Computed values

With SG4, we obtain for Mo replacing Sb in Sc2SbSe (Pnma) (1 out of 8) (remark: doubtful: it includes the strain energy of another functional's geometry) a ΔE_sub of 4.67 eV.
Calculations on Pt replacing Ni (14-fold site) in dinickel germanide (P6_3/mmc) (1 out of 24) with r²SCAN yield a ΔE_sub of 0.04 eV.
Calculations on Sb replacing As in Sc4AsSe3 (I4/mmm) (1 out of 4) with LAK (remark: doubtful: it includes the strain energy of another functional's geometry) yield a ΔE_sub of 1.44 eV.
With SG4, we obtain for N replacing C (site 2 of 4) in Hf5Ti2C7 (C2/m) (1 out of 21) (remark: doubtful: it includes the strain energy of another functional's geometry) a ΔE_sub of -2.37 eV.
Calculations on Re replacing Fe in linzhiite (iron disilicide) (1 out of 8) with BEEF-vdW yield a ΔE_sub of 0.93 eV.
With optB88-vdW, we obtain for Ag replacing In in MgAuIn (F-43m) (1 out of 16) (remark: doubtful: it includes the strain energy of another functional's geometry) a ΔE_sub of 0.58 eV.
Calculations on In replacing Sc in ScZrS (P4/nmm) (1 out of 8) with r²SCAN+SOC yield a ΔE_sub of 2.27 eV.
Calculations on Re substituting for Cr in C15 NbCr2 (Fd-3m) (1 in 16) with PBEsol yield a ΔE_sub of -0.19 eV.